Calculated properties

According to r²SCAN+rVV10, the RbSr2BiO5 (301) surface (P21/c, no. 14) has a surface formation energy of 0.66 J/m². At the r²SCAN level, BiNi2InO6 (R3) shows a mass per unit volume of 7.78 g cm⁻³, a signed distance to the hull of all other phases (positive above) of 50 meV atom⁻¹, a cohesive energy (E_coh) of 4.37 eV per atom and a total density of states (TDOS) at E_F of 0.02 per eV per atom. According to r²SCAN, the (110) surface of Zr2Ga (I4/mcm) has a surface formation energy of 2.00 J/m². According to HSE, AgPd2Se3 (P-3m1, no. 164) has a computed band gap of 0.18 eV. According to r²SCAN, Mg3Ga (Pm-3m, no. 221) has a formation energy from the elements of -0.08 eV per atom. At the r²SCAN level, the Hf2TiN (105) surface (Immm, no. 71) shows a vacuum work function of 3.33 eV. At the r²SCAN+U level, Li2Mg5Si4O14 (P-1) (no spin) shows a compression modulus of 87 GPa. At the r²SCAN level, Zr3Zn2O (P4132, no. 213) shows a formation energy from the elements of -1.13 eV per atom. At the GGA-PBEsol level, CoTi2O5 (cobalt dititanate) (Cmcm, no. 63) (compare: mixture) shows a GGA-PBEsol atomic volume of 11.16 Å^3/atom, an E_form at the PBEsol level of -2.502 eV per atom and a maximum local magnetic moment (PBEsol) of 2.30 μB. According to r²SCAN+rVV10, Sc4Bi3Te (Pmm2, no. 25) has a net magnetic moment μ of 0.00 μB/atom. According to HSE, BiTiNbO6 (Pna21, no. 33) (remark: without LO-TO splitting) has a highest phonon wavenumber at q = 0 (without LO–TO splitting) of 890 1/cm. At the r²SCAN level, BiIn2O5 (C2/c, no. 15) shows an atomic volume of 14.1 Å^3/atom.